Calculated properties

[harmonic transition-state theory on rev-vdW-DF2] *MoOBr₃ → *MoBr₃ + *O on Mo(110) predosed with oxygen to 8.0 atoms nm⁻², 1.12 nm² of surface per periodic cell (remark: this method missed its lab check on clean surfaces' barriers; the layer rearranges into a higher form than its reference, and a lower one may exist; the barrier may be far too high, as the top wasn't joined to the reactant; no saddle, as the path falls straight to the products; may be too fast, as any rise to the separated fragments isn't counted): log10 of the forward rate constant in s⁻¹ (200 °C) = 6.3, log10 of the forward rate constant in s⁻¹ (300 °C) = 7.3, log10 of the forward rate constant in s⁻¹ (400 °C) = 8.0
[harmonic transition-state theory on optB88-vdW//rev-vdW-DF2] Rh(CH₂CHCH₂)* ⟶ Rh(CH₂CCH₂)* + H* at the Si-terminated (011) facet of RhSi (MnP structure type, lattice constants b < a < c) (remark: the same calculation in rev-vdW-DF2 missed its lab check on barriers; the barrier may be too low, as DFT didn't follow the whole path): log10 of the forward rate constant in s⁻¹ (200 °C) = -0.9, log10 of the forward rate constant in s⁻¹ (300 °C) = 1.7, log10 of the forward rate constant in s⁻¹ (400 °C) = 3.6, log10 of the backward rate constant in s⁻¹ (300 °C, per site at unit coverages) = 7.5
[harmonic transition-state theory on rev-vdW-DF2] H loss from cyclo[C(CH₂)CHCHCHCH]* to the surface, giving cyclo[C(CH)CHCHCHCH]* + H*, on Rh(111) (remark: this method missed its lab check on barriers): log10 of the forward rate constant in s⁻¹ (200 °C) = 4.2, log10 of the forward rate constant in s⁻¹ (300 °C) = 5.7, log10 of the forward rate constant in s⁻¹ (400 °C) = 6.8, log10 of the backward rate constant in s⁻¹ (300 °C, per site at unit coverages) = 8.7, log10 of the reaction probability per collision from the gas (300 °C) = 0.0
[harmonic transition-state theory on r²SCAN+rVV10//rev-vdW-DF2] elementary step C₂H₄* + * → CH₂CH* + H* on NbSi₂(101̄2) with Si termination (remark: the same calculation in rev-vdW-DF2 missed its lab check on barriers): log10 of the forward rate constant in s⁻¹ (200 °C) = 4.3, log10 of the forward rate constant in s⁻¹ (300 °C) = 5.9, log10 of the forward rate constant in s⁻¹ (400 °C) = 7.0, log10 of the backward rate constant in s⁻¹ (300 °C, per site at unit coverages) = 2.6, log10 of the reaction probability per collision from the gas (300 °C) = -0.2
[harmonic transition-state theory on optB88-vdW//rev-vdW-DF2] the reaction H2O* + I* → HI* + OH* on Si-terminated Mo3Si(110) (remark: the same calculation in rev-vdW-DF2 missed its lab check on barriers): log10 of the forward rate constant in s⁻¹ (200 °C, per site at unit coverages) = 5.3, log10 of the forward rate constant in s⁻¹ (300 °C, per site at unit coverages) = 6.5, log10 of the forward rate constant in s⁻¹ (400 °C, per site at unit coverages) = 7.4, log10 of the backward rate constant in s⁻¹ (300 °C, per site at unit coverages) = 10.8
[harmonic transition-state theory on optB88-vdW//rev-vdW-DF2] elementary step CH₃C(CH₂)O* + * → CH₃C(CH)O* + H* on Cu(111) (remark: the same calculation in rev-vdW-DF2 missed its lab check on barriers): log10 of the forward rate constant in s⁻¹ (200 °C) = 1.7, log10 of the forward rate constant in s⁻¹ (300 °C) = 3.7, log10 of the forward rate constant in s⁻¹ (400 °C) = 5.1, log10 of the backward rate constant in s⁻¹ (300 °C, per site at unit coverages) = 6.4
[harmonic transition-state theory on optB88-vdW//rev-vdW-DF2] reaction Al(CH3)2(Cp)* → Al(CH3)2* + (Cp)* on Al-terminated Al3Ta(110) (remark: the same calculation in rev-vdW-DF2 missed its lab check on barriers; the barrier may be far too high, as the path may not begin at the reactant's lowest pose): log10 of the forward rate constant in s⁻¹ (200 °C) = 9.9, log10 of the forward rate constant in s⁻¹ (300 °C) = 10.5, log10 of the forward rate constant in s⁻¹ (400 °C) = 11.0, log10 of the backward rate constant in s⁻¹ (300 °C, per site at unit coverages) = 9.0, log10 of the reaction probability per collision from the gas (300 °C) = 0.0
[harmonic transition-state theory on rev-vdW-DF2] reaction Ru(Cp)* + O* → Ru(cyclo[CCHCHCHCH])* + OH* on Ru(10-11) (remark: this method missed its lab check on barriers): log10 of the forward rate constant in s⁻¹ (200 °C, per site at unit coverages) = -3.1, log10 of the forward rate constant in s⁻¹ (300 °C, per site at unit coverages) = -0.4, log10 of the forward rate constant in s⁻¹ (400 °C, per site at unit coverages) = 1.4, log10 of the backward rate constant in s⁻¹ (300 °C, per site at unit coverages) = 3.5
[harmonic transition-state theory on r²SCAN+rVV10//rev-vdW-DF2] reaction Ti(N(CH3)2)2Cl2* + H* → Ti(N(CH3)2)Cl2* + HN(CH3)2* on N/Ti-terminated TiN(100) (remark: the same calculation in rev-vdW-DF2 missed its lab check on barriers; the saddle is only one stage's, and another may be higher; DFT didn't follow the whole path): log10 of the forward rate constant in s⁻¹ (200 °C, per site at unit coverages) = -3.0, log10 of the forward rate constant in s⁻¹ (300 °C, per site at unit coverages) = -0.1, log10 of the forward rate constant in s⁻¹ (400 °C, per site at unit coverages) = 2.0, log10 of the backward rate constant in s⁻¹ (300 °C, per site at unit coverages) = 5.8
[harmonic transition-state theory on r²SCAN+rVV10//rev-vdW-DF2] the reaction Mo(CH3NCH2)(N(CH3)2)3* → Mo(N(CH3)2)3* + CH3NCH2* on Si-terminated hexagonal MoSi2(10-11) (remark: the same calculation in rev-vdW-DF2 missed its lab check on barriers; no saddle, as the path falls straight to the products): log10 of the forward rate constant in s⁻¹ (200 °C) = 12.8, log10 of the forward rate constant in s⁻¹ (300 °C) = 12.9, log10 of the forward rate constant in s⁻¹ (400 °C) = 13.0, log10 of the backward rate constant in s⁻¹ (300 °C, per site at unit coverages) = 0.0
[harmonic transition-state theory on optB88-vdW//rev-vdW-DF2] the reaction NH3* + I* → NH2* + HI* on Al/Ir-terminated IrAl(110) (remark: the same calculation in rev-vdW-DF2 missed its lab check on barriers): log10 of the forward rate constant in s⁻¹ (200 °C, per site at unit coverages) = -4.0, log10 of the forward rate constant in s⁻¹ (300 °C, per site at unit coverages) = -1.3, log10 of the forward rate constant in s⁻¹ (400 °C, per site at unit coverages) = 0.7, log10 of the backward rate constant in s⁻¹ (300 °C, per site at unit coverages) = 11.3
[harmonic transition-state theory on optB88-vdW//rev-vdW-DF2] *CH₂ + *O → *CH + *OH on Ir(211) (remark: the same calculation in rev-vdW-DF2 missed its lab check on barriers): log10 of the forward rate constant in s⁻¹ (200 °C, per site at unit coverages) = -4.3, log10 of the forward rate constant in s⁻¹ (300 °C, per site at unit coverages) = -1.3, log10 of the forward rate constant in s⁻¹ (400 °C, per site at unit coverages) = 0.8, log10 of the backward rate constant in s⁻¹ (300 °C, per site at unit coverages) = -1.3
[harmonic transition-state theory on rev-vdW-DF2] decomposition CHCHCHCHC* → CCHCHCHC* + H* over Al-terminated γ-TiAl(110) (remark: this method missed its lab check on barriers): log10 of the forward rate constant in s⁻¹ (200 °C) = 10.6, log10 of the forward rate constant in s⁻¹ (300 °C) = 11.0, log10 of the forward rate constant in s⁻¹ (400 °C) = 11.3, log10 of the backward rate constant in s⁻¹ (300 °C, per site at unit coverages) = 5.6
[harmonic transition-state theory on optB88-vdW//rev-vdW-DF2] surface reaction SiHOCH(CH₃)₂(ads) → SiOCH(CH₃)₂(ads) + H(ads) on C49-TiSi₂(021) with Si termination (lattice parameters a < c < b) (remark: the same calculation in rev-vdW-DF2 missed its lab check on barriers; the surface itself rearranges): log10 of the forward rate constant in s⁻¹ (200 °C) = 10.9, log10 of the forward rate constant in s⁻¹ (300 °C) = 11.5, log10 of the forward rate constant in s⁻¹ (400 °C) = 11.8
[harmonic transition-state theory on rev-vdW-DF2] reaction SiHBr2* → SiHBr* + Br* on Si-terminated ZrSi2(021) (axes c < a < b) (remark: this method missed its lab check on barriers): log10 of the forward rate constant in s⁻¹ (200 °C) = 8.2, log10 of the forward rate constant in s⁻¹ (300 °C) = 9.0, log10 of the forward rate constant in s⁻¹ (400 °C) = 9.6, log10 of the backward rate constant in s⁻¹ (300 °C, per site at unit coverages) = 2.2
[harmonic transition-state theory on rev-vdW-DF2] IrH(PF₃)₃ dissociation into IrH(PF₃)₂ and PF₃ on the Si-terminated (011) surface of IrSi (lattice axes b < a < c) (remark: this method missed its lab check on barriers): log10 of the forward rate constant in s⁻¹ (200 °C) = 4.0, log10 of the forward rate constant in s⁻¹ (300 °C) = 5.7, log10 of the forward rate constant in s⁻¹ (400 °C) = 6.9, log10 of the backward rate constant in s⁻¹ (300 °C, per site at unit coverages) = -1.4
[harmonic transition-state theory on RPBE//rev-vdW-DF2] surface reaction cyclo[CH₂CH₂CH₂CH₂CH₂CH](ads) → cyclo[CH₂CH₂CH₂CH₂CHCH](ads) + H(ads) on tetragonal WSi₂(112) (Si termination): log10 of the forward rate constant in s⁻¹ (200 °C) = -4.4, log10 of the forward rate constant in s⁻¹ (300 °C) = -1.4, log10 of the forward rate constant in s⁻¹ (400 °C) = 0.8, log10 of the backward rate constant in s⁻¹ (300 °C, per site at unit coverages) = 0.8
[harmonic transition-state theory on optB88-vdW//rev-vdW-DF2] the reaction AlCl3* + ScBr3* → AlBrCl3* + ScBr2* on Al/Sc-terminated Al3Sc(111) (remark: the same calculation in rev-vdW-DF2 missed its lab check on barriers; only an estimate, as no saddle converged; further bonds break past the saddle): log10 of the forward rate constant in s⁻¹ (200 °C, per site at unit coverages) = -1.2, log10 of the forward rate constant in s⁻¹ (300 °C, per site at unit coverages) = 1.3, log10 of the forward rate constant in s⁻¹ (400 °C, per site at unit coverages) = 3.1
[harmonic transition-state theory on r²SCAN+rVV10//rev-vdW-DF2] splitting of Co(C₂H₄)Cl* into CoCl* + C₂H₄* on the mixed aluminum/cobalt-terminated CoAl(110) surface (remark: the same calculation in rev-vdW-DF2 missed its lab check on barriers; the energy of spin polarization is rev-vdW-DF2's; may be too high, as its change with spin is borrowed; the slab's lower magnetic state isn't used): log10 of the forward rate constant in s⁻¹ (200 °C) = 6.7, log10 of the forward rate constant in s⁻¹ (300 °C) = 8.0, log10 of the forward rate constant in s⁻¹ (400 °C) = 8.8
[harmonic transition-state theory on optB88-vdW//rev-vdW-DF2] Mo(NH₃)Br* decomposition to Mo(NH₃)* + Br* over Mo/N-terminated β-Mo₂N(001) (remark: the same calculation in rev-vdW-DF2 missed its lab check on barriers): log10 of the forward rate constant in s⁻¹ (200 °C) = 11.4, log10 of the forward rate constant in s⁻¹ (300 °C) = 11.6, log10 of the forward rate constant in s⁻¹ (400 °C) = 11.8, log10 of the backward rate constant in s⁻¹ (300 °C, per site at unit coverages) = 11.2
[harmonic transition-state theory on rev-vdW-DF2] surface step SiCl₂F(ads) → SiCl₂(ads) + F(ads) on CsCl-structured RuSi(110) with mixed Ru/Si termination (remark: this method missed its lab check on barriers): log10 of the forward rate constant in s⁻¹ (200 °C) = 0.9, log10 of the forward rate constant in s⁻¹ (300 °C) = 2.9, log10 of the forward rate constant in s⁻¹ (400 °C) = 4.3, log10 of the backward rate constant in s⁻¹ (300 °C, per site at unit coverages) = 8.6
[harmonic transition-state theory on RPBE//rev-vdW-DF2] elementary step CH₃CH₂CH₂* + * → CH₃CHCH₂* + H* on Al₃Ti(110) with Al termination: log10 of the forward rate constant in s⁻¹ (200 °C) = 0.4, log10 of the forward rate constant in s⁻¹ (300 °C) = 2.6, log10 of the forward rate constant in s⁻¹ (400 °C) = 4.1, log10 of the backward rate constant in s⁻¹ (300 °C, per site at unit coverages) = 10.2
[harmonic transition-state theory on rev-vdW-DF2] the reaction N(CH3)3* → CH3N(CH2)CH3* + H* on Al/Ni-terminated NiAl(110) (remark: this method missed its lab check on barriers): log10 of the forward rate constant in s⁻¹ (200 °C) = 0.3, log10 of the forward rate constant in s⁻¹ (300 °C) = 2.4, log10 of the forward rate constant in s⁻¹ (400 °C) = 3.9, log10 of the backward rate constant in s⁻¹ (300 °C, per site at unit coverages) = 5.7, log10 of the reaction probability per collision from the gas (300 °C) = -6.2
[harmonic transition-state theory on RPBE//rev-vdW-DF2] elementary step CH₂NH* + * → CHNH* + H* on Ni(111): log10 of the forward rate constant in s⁻¹ (200 °C) = 10.6, log10 of the forward rate constant in s⁻¹ (300 °C) = 11.0, log10 of the forward rate constant in s⁻¹ (400 °C) = 11.4, log10 of the backward rate constant in s⁻¹ (300 °C, per site at unit coverages) = 7.5, log10 of the reaction probability per collision from the gas (300 °C) = -3.3